Computed values

Compound, Symmetry, System, Theory, Remark, Result
PbCoF8, "R-3, #148", -, DFT (r2SCAN), -, maximum on-site magnetic moment 0.80 μB; μ_0M_s 0.00 T; energy gain of the FM state over the most stable alternative spin configuration 0.0 meV per magnetic atom
Cs2ThI3Cl3, "R3m, #160", -, DFT (r2SCAN), -, calculated electronic band gap 3.82 eV
V4MoP4, "I4/m, #87", -, "the learned potential PET-OMATPES, at its own relaxed structure and not DFT's", -, MLIP-relaxed volume 14.53 Å3/atom; formation energy ΔEf with structures relaxed and evaluated by a machine-learned interatomic potential -0.766 eV/atom; energy relative to competing phases from a machine-learning potential at its own optimized geometries 101 meV per atom
CdHfBr6, "R-3, #148", -, HSE06+D3, -, ΔHf -1.28 eV/atom
CuMnFeO4, "Imma, #74", -, DFT (r2SCAN), -, density 5.34 g/cm³; ΔE vs. competing phases 29 meV per atom; cohesive energy (E_coh) 4.86 eV/atom
double perovskite Ca2FeReO6, -, -, a study of an altermagnet's splitting in HSE06 (with r²SCAN's k-mesh correction), from a coarse k-mesh, average altermagnetic splitting ⟨ΔE⟩ from HSE06 0.039 eV
Ba2ScPaO6, "Fm-3m, #225", without spin polarization, r²SCAN+U, -, ΔHf -3.73 eV/atom
Ru2O5, "C2/c, #15", bands: r2scan, DFT (r2SCAN), -, bandwidth W of the frontier d states 3.20 eV; maximum hopping amplitude t_max of the frontier d bands 0.560 eV; spread of the on-site energies of the frontier d orbitals 0.32 eV
RbScSiO4, P31c, -, DFT (r2SCAN), -, ΔHf -3.10 eV/atom
Hf2Si2SeS, "P4/nmm, #129", -, DFT (r2SCAN), -, density 8.30 g/cm³; ΔE vs. competing phases 13 meV per atom; cohesive energy (E_coh) 5.76 eV/atom; total DOS at the Fermi energy 0.10 per eV per atom
LuCmO3, Cmcm, -, DFT (r2SCAN), -, "calculated smallest direct band-gap energy Eg,dir 2.72 eV"
BaNi2O6, "P-31m, #162", -, r²SCAN+U, -, ΔHf -1.02 eV/atom